{"formula": "Y2RhZn6", "sg": "No. 164", "xc": "SevenNet-0 (machine-learned potential)", "bulk modulus [GPa]": 82}
{"formula": "Pt2Cu13", "sg": "No. 2", "xc": "PBEsol", "bulk modulus [GPa]": 183}
{"formula": "Zr6CN4O", "sg": "C2", "xc": "MACE-MPA-0 (machine-learned potential)", "bulk modulus [GPa]": 238}
{"formula": "SrZnGa", "sg": "P63/mmc", "xc": "PET-OMat-S (machine-learned potential)", "remark": "doubtful: it relaxed to a cell whose proportions differ from the given one's by over 8%", "bulk modulus [GPa]": 35}
{"formula": "ZrSiP2", "sg": "No. 6", "xc": "PET-OMat-S (machine-learned potential)", "bulk modulus [GPa]": 107}
{"formula": "CaMn4Ge6", "sg": "No. 121", "xc": "MACE-MPA-0 (machine-learned potential)", "bulk modulus [GPa]": 93}
{"formula": "Rh6CuAg7", "sg": "No. 38", "xc": "MACE-MPA-0 (machine-learned potential)", "bulk modulus [GPa]": 118}
{"formula": "InAlGa2P3As", "sg": "Pm", "xc": "GFN1-xTB (tight binding)", "bulk modulus [GPa]": 69}
{"formula": "AlInSi2S6", "sg": "No. 149", "xc": "HSE06+D3", "bulk modulus [GPa]": 31}
{"formula": "Li4BaBi2", "sg": "No. 166", "xc": "PET-OMat-S (machine-learned potential)", "bulk modulus [GPa]": 25}
{"formula": "Ta2Mo5C3N4", "sg": "No. 187", "xc": "PET-MAD-S 1.6 (machine-learned potential)", "bulk modulus [GPa]": 260}
{"formula": "Pd5Te", "sg": "No. 12", "xc": "PET-OMat-S (machine-learned potential)", "bulk modulus [GPa]": 133}
{"formula": "WMoSSe3", "sg": "P21/m", "xc": "PET-OMat-S+D3(BJ) (machine-learned potential)", "bulk modulus [GPa]": 54}
{"formula": "Ti3C2N", "sg": "No. 71", "xc": "PBEsol", "bulk modulus [GPa]": 281}
{"formula": "MgZr6Sn", "sg": "No. 187", "xc": "PBEsol", "bulk modulus [GPa]": 99}
{"formula": "IrRhP4", "sg": "No. 7", "xc": "SevenNet-l3i5 (machine-learned potential)", "bulk modulus [GPa]": 170}
{"formula": "LaYbSe3", "sg": "No. 63", "xc": "PBEsol", "bulk modulus [GPa]": 70}
{"formula": "Ag7AuAlGeSb", "sg": "No. 8", "xc": "r2SCAN", "bulk modulus [GPa]": 96}
{"formula": "Ga8P4AsNSb2", "sg": "No. 8", "xc": "PET-OMat-S (machine-learned potential)", "bulk modulus [GPa]": 63}
{"formula": "Ba3Cu2O6", "sg": "I4/mmm", "xc": "MACE-MPA-0 (machine-learned potential)", "bulk modulus [GPa]": 86}
{"formula": "Pd2NiTe4", "sg": "No. 12", "xc": "PBEsol", "bulk modulus [GPa]": 95}
{"formula": "Hf2ZrMo3N6", "sg": "P-62m", "xc": "PET-OMat-S (machine-learned potential)", "bulk modulus [GPa]": 294}
{"formula": "LiRaAgAs2", "sg": "F222", "xc": "r2SCAN", "bulk modulus [GPa]": 51}
{"formula": "Mn3Fe4Co", "sg": "Pmm2", "xc": "MEAM (force field)", "bulk modulus [GPa]": 167}
{"formula": "BaInBi4", "sg": "No. 216", "xc": "vdW-DF-cx", "bulk modulus [GPa]": 42}
{"formula": "Al2Se2Te", "sg": "No. 71", "xc": "r2SCAN", "bulk modulus [GPa]": 53}
{"formula": "Ni2AgSi", "sg": "No. 123", "xc": "PBEsol", "bulk modulus [GPa]": 176}
{"formula": "VCr4Ir5", "sg": "No. 123", "xc": "MACE-MPA-0 (machine-learned potential)", "bulk modulus [GPa]": 261}
{"formula": "Cs2ThI6", "sg": "Fm-3m", "xc": "PET-MAD-S 1.6 (machine-learned potential)", "bulk modulus [GPa]": 9}
{"formula": "Cs2PtIClBr2", "sg": "No. 6", "xc": "r2SCAN", "bulk modulus [GPa]": 9}
{"formula": "Zr4GaSnC2", "sg": "No. 187", "xc": "PET-OMAD-S (machine-learned potential)", "bulk modulus [GPa]": 123}
{"formula": "CsRbSr2Sb2", "sg": "No. 99", "xc": "HSE06", "bulk modulus [GPa]": 16}